Sn3AsTe2 (I4/mmm), (110) surface, 12.1 Å film; LDA (VWN) (remark: doubtful: it includes the strain energy of another functional's geometry); surface energy: 0.3 J m⁻²
Ti4CoGe3 (I4/mcm), (101)-oriented surface, 6.6 Å slab; r²SCAN+rVV10 (remark: doubtful: it includes the strain energy of another functional's geometry); surface energy: 2.1 J m⁻²
In2GaTe3 (C2/m), (100)-oriented surface, 12.8 Å slab; r2SCAN; surface energy: 0.2 J m⁻²
Cs2Al2P2S (C2/m), (010) surface, 4.0 Å film; r2SCAN; surface energy: 0.4 J m⁻²
ordered Mg0.2Cd0.8Se (I-4), (100)-oriented surface, 14.4 Å slab; r²SCAN+D3(BJ) (remark: doubtful: it includes the strain energy of another functional's geometry); surface energy: 0.8 J m⁻²
PtCu6 (I4/mmm), (001)-oriented surface, 11.4 Å slab; HSE06 (remark: doubtful: it includes the strain energy of another functional's geometry); surface energy: 1.4 J m⁻²
WGe2 (I4/mmm), (101) surface, 15.3 Å film; HSE06 (remark: doubtful: it includes the strain energy of another functional's geometry); surface energy: 1.7 J m⁻²
B2 TiRu (Pm-3m), (110) surface, 12.9 Å film; PET-OMAD-S (machine-learned potential); surface energy: 2.6 J m⁻²
MgYPdAg (F-43m), (110) surface, 16.8 Å film; r2SCAN; surface energy: 1.0 J m⁻²
Mn2AuC (R-3m), (11-20)-oriented surface, 8.6 Å slab; HSE06 (remark: doubtful: it includes the strain energy of another functional's geometry); surface energy: 1.6 J m⁻²
ZrRuFeSn (F-43m), (110)-oriented surface, 8.9 Å slab; r²SCAN+rVV10 (remark: doubtful: it includes the strain energy of another functional's geometry); surface energy: 2.0 J m⁻²
HgZnTe2 (I-42d), (110) surface, 8.9 Å film; LDA (remark: doubtful: it includes the strain energy of another functional's geometry); surface energy: 0.3 J m⁻²
CmCl3 (P63/m), (0001)-oriented surface, 4.1 Å slab; optPBE-vdW (remark: doubtful: it includes the strain energy of another functional's geometry); surface energy: 0.2 J m⁻²
NbCuSe2 (P63mc), (11-20) surface, 5.3 Å film; PET-OMat-S (machine-learned potential); surface energy: 0.6 J m⁻²
Pt2Ag5 (C2/m), (001)-oriented surface, 12.4 Å slab; vdW-DF2 (remark: doubtful: it includes the strain energy of another functional's geometry); surface energy: 0.7 J m⁻²
VSnO2 (R-3m), (11-20) surface, 7.6 Å film; HSE06 (remark: doubtful: it includes the strain energy of another functional's geometry); surface energy: 1.1 J m⁻²